r2SCANh predicts that W4Zn4Li2SiO16F6 (C2/m) has a clamped-ion dielectric permittivity ε(∞) of 3.63, a lowest optical phonon frequency at Γ of 31 1/cm and a maximum zone-center phonon frequency with LO-TO splitting of 941 1/cm.

DFT (r2SCAN) gives AlMgCaLiS4 (Pc) a clamped-ion dielectric permittivity ε(∞) of 3.84, a lowest optical phonon frequency at Γ of 75 1/cm, a maximum zone-center phonon frequency with LO-TO splitting of 503 1/cm and a mean polar phonon frequency of 241 1/cm.

r2SCANh predicts that Bi2O3 (P-421c) has a clamped-ion dielectric permittivity ε(∞) of 5.36, a lowest optical phonon frequency at Γ of 31 1/cm and a maximum zone-center phonon frequency with LO-TO splitting of 669 1/cm.

DFT (r2SCAN) gives KTlRe2O8 (P1) a clamped-ion dielectric permittivity ε(∞) of 3.02, a lowest optical phonon frequency at Γ of 26 1/cm and a maximum zone-center phonon frequency with LO-TO splitting of 1002 1/cm.

PBEsol+U, on the structure from r2SCAN gives UInBa2S6 (P2_1/c) a clamped-ion dielectric permittivity ε(∞) of 7.28.

r2SCAN+U gives double perovskite MoMgBa2O6 a clamped-ion dielectric permittivity ε(∞) of 4.49, a lowest optical phonon frequency at Γ of 122 1/cm and a maximum zone-center phonon frequency with LO-TO splitting of 781 1/cm.

PBE0 gives CdLuF5 (P2_1/c) a clamped-ion dielectric permittivity ε(∞) of 2.44, a lowest optical phonon frequency at Γ of 50 1/cm and a maximum zone-center phonon frequency with LO-TO splitting of 508 1/cm.

DFT (r2SCAN) predicts that strontium metaborate (Pbcn) has a clamped-ion dielectric permittivity ε(∞) of 2.64, a lowest optical phonon frequency at Γ of 50 1/cm and a maximum zone-center phonon frequency with LO-TO splitting of 1594 1/cm.